* near-interfacial interstitial C in a stack of nitrided SiO2 on the polar faces of 4H-SiC, 0.4 Å into the 4H-SiC from interface 1, the Si face, (0001), of 4H-SiC against nitrided SiO2, bonded to 4 Si at charge +2, bonded to 4 Si at charge -2: TASK (remark: one site in one model; the defect moves or rebonds away from this site; the same calculation in HSE06 missed its lab check) defect level (+1/0) above E_V of 4H-SiC 0.94 eV, defect level (0/-1) above E_V of 4H-SiC 1.92 eV, defect level (-1/-2) above E_V of 4H-SiC 2.39 eV